Simulation summary

| compound | case | functional | remark | passivation reaction energy E_r (products minus reactants) using Cl₂ molecules as the reference, with the Fermi level halfway between the Si₀.₇₅Ge₀.₂₅ band edges [eV] | HCl-based passivation reaction energy with 1/2 H₂ by-product (negative if exothermic), Fermi energy at mid-gap of Si₀.₇₅Ge₀.₂₅ [eV] |
|---|---|---|---|---|---|
| Si dangling bond (backed by three O) with added Cl near the interface of SiO2 on Si0.75Ge0.25(001) strained to Si | 3.6 Å into the amorphous SiO2 from interface 2 | HISS | one site in one model; the site was built around H, so may be tight; a lower structure may be missing; not checked against measurements | -3.74 | -2.72 |